aqueous Ge-Si scission with HF2⁻ as the etching species (Ge(SiH3)(OH)2-SiH3 cluster for SiGe), 1 further explicit water, etchant at 1 mol/L, associative path by PBE0-D3(BJ)/SMD//B3LYP-D4 (remark: this method missed its lab check; rough, as its top isn't a saddle; with so few waters the separated reactants lie too high, so the etchant seems too reactive; ωB97M-V's barriers for Ge and SiGe are far above those from measured etch rates) -> ΔG‡(25 °C, largest rise from reactants or any earlier minimum) 131.9 kJ/mol, log10 of the Eyring rate constant per bond (s⁻¹) at 25 °C and 1 M etchant -10.3
gaseous SbOCl, name: chlorooxoantimony by ωB97X-D3(BJ) -> Hirshfeld charge of the antimony atom 0.61 e, Hirshfeld charge of the oxygen atom -0.42 e, Hirshfeld charge of the chlorine atom -0.19 e
Br substituting for one Ir atom at a depth of 0.6 Å in Si-terminated IrSi(011), axes b < a < c, Br relaxes off the site by RPBE on rescaled rev-vdW-DF2 geometries (remark: the same calculation in rev-vdW-DF2 missed its lab check on pure metals; metastable, as the impurity lies lower away from the site) -> substitution energy of Br for Ir (Br referenced to gas-phase HBr minus ½ H2, Ir to solid Ir) 0.64 eV
CpH adsorbed on Si-terminated Mo3Si(110) by r²SCAN+rVV10//rev-vdW-DF2 (remark: the same calculation in rev-vdW-DF2 missed its lab check on binding energies) -> harmonic-oscillator adsorption free energy at 10 Pa, 200 °C -0.02 eV, harmonic-oscillator adsorption free energy at 10 Pa, 300 °C 0.27 eV, harmonic-oscillator adsorption free energy at 10 Pa, 400 °C 0.55 eV
wurtzite AlN with Zn on 4.17% of the cation sites and V on 2.08% of the cation sites, stress-free, one quasi-random Al45Zn2VN48 cell by r²SCAN+rVV10 -> density ρ 3.422 g cm⁻³, effective frequency of polar phonons polarised perpendicular to c 657 cm⁻¹, effective polar optical phonon frequency parallel to the c axis 599 cm⁻¹
Ge(100)-(2×1) surface made up of H–Ge–Ge–OH dimers with all OH groups on one side of the row, band of the Ge-H stretch of GeH bonded to three Ge (one mode per cell) at the reacting site after the step O-H* + Hf(NMe2)4 → O-Hf(NMe2)3* + HNMe2, 1.3 nm² cell by r²SCAN+rVV10 (remark: not checked against measurements; this method's intensities are noisy on Si and Ge, and weak ones by twofold or more; the product may have lower forms) -> out-of-plane IR intensity per cell 16 km/mol
sphalerite-structure Al0.75Sc0.25N:In (2.08 at.% of cations), stress-free, one quasi-random Al35Sc12InN48 cell by DFT (PBEsol) (remark: the same calculation in HSE06 missed its lab check) -> computed energy gap (counting any defect levels) 2.91 eV
amorphous oxide of Ga and Zn in the atomic ratio 5:1, Ga atom (bonded to 4 O; 3.94 Å from the defect) at an O vacancy holding one H (charge -1; as H on metal; the missing O was bonded to 3 Ga; nearest metals Ga at 1.5 Å, Ga at 1.7 Å, Ga at 1.9 Å, Ga at 3.3 Å and Ga at 3.5 Å) by DFT (r2SCAN) (remark: such values missed their lab check; a learned potential made the glass; metals trap two of the electrons, and in HSE06 such forms are almost never as stable as charge +1) -> ⁷¹Ga NMR quadrupolar coupling parameter C_Q -17.4 MHz, quadrupolar asymmetry parameter ηQ 0.62
gas-phase reaction CdI → Cd + I by a collision-limit estimate on r²SCAN-D4//PBE0-D3(BJ) (remark: not checked against measurements) -> upper limit of log10 k∞ (k∞ in s⁻¹) at 200 °C 0.9, upper limit of log10 k∞ (k∞ in s⁻¹) at 300 °C 3.2, upper limit of log10 k∞ (k∞ in s⁻¹) at 400 °C 4.7
gas-phase reaction SbEt3 + H2O → SbEt2(OH) + C2H6 by transition-state theory on CCSD(T)//PBE0-D3(BJ) (remark: not checked against measurements; the barrier from the reactants' complex may be much higher) -> log10(k′/s⁻¹), with k′ the pseudo-first-order rate constant at 100 Pa co-reactant and 200 °C -19.0, log10(k′/s⁻¹), with k′ the pseudo-first-order rate constant at 100 Pa co-reactant and 300 °C -15.2, log10(k′/s⁻¹), with k′ the pseudo-first-order rate constant at 100 Pa co-reactant and 400 °C -12.5
a free-standing (011) film of 8 cation layers cut from monoclinic (P21/c) ZrO2, with 1 HCl taken up on each face per 38 Å² cell by r²SCAN+rVV10 (remark: not checked against measurements; sensitive to the arrangement of H; the k-mesh can miss a band edge) -> E_vac − E_VBM averaged over both surfaces 8.02 eV, electron affinity averaged over both surfaces 3.74 eV, computed energy gap (counting any surface states) 4.28 eV
gaseous SnHEt⁺, doublet, cation of: ethylhydridotin by ωB97X-D3(BJ) -> r(Sn-H) (center to ligand) 1.728 Å, r(Sn-C) (center to ligand) 2.176 Å, angle between the Sn–C and Sn–H bonds 113 deg
gas-phase DEA reaction HfHCl + e⁻ → HfH + Cl⁻ by r²SCAN-D4//ωB97X-D3(BJ) (remark: not checked against measurements) -> thermochemical onset at 0 K 1.75 eV
h-BN (monolayer, free-standing), defect: W_B by hybrid DFT (HSE06) (remark: depends on the cell's size; not checked against measurements) -> neutral defect formation energy referenced to bcc W and α-B 7.85 eV
two-atom system of uncharged Li and Tl in free space, lowest electronic state found, relative to the separate atoms by scalar-relativistic r²SCAN (remark: not checked against measurements; lacks spin-orbit coupling, which matters here) -> energy relative to the separated atoms at R = 0.7 Å 150.4 eV, energy relative to the separated atoms at R = 0.8 Å 95.67 eV, energy relative to the separated atoms at R = 0.9 Å 61.67 eV, energy relative to the separated atoms at R = 1 Å 40.32 eV, energy relative to the separated atoms at R = 1.1 Å 26.81 eV, energy relative to the separated atoms at R = 1.2 Å 18.10 eV
amorphous In-Ga-Zn oxide (In:Ga:Zn = 5:1:3), O atom (bonded to 3 In; 2.97 Å from the defect) at an O vacancy (charge +2; the missing O was bonded to 3 In and 1 Zn; nearest metals In at 2.3 Å, In at 2.3 Å, Zn at 2.6 Å, In at 2.6 Å and In at 3.7 Å) by DFT (r2SCAN) (remark: such values missed their lab check; a learned potential made the glass) -> electric quadrupole coupling constant C_Q of the O-17 nucleus 5.20 MHz, quadrupolar asymmetry parameter ηQ 0.59